Simulation summary

Compound & Method & Electron barrier from GaSe into MgBr$_2$ [eV] \\
\hline
vertical magnesium bromide/gallium selenide heterostructure of monolayers & r2SCAN+rVV10 with HSE06 band edges & 1.19 \\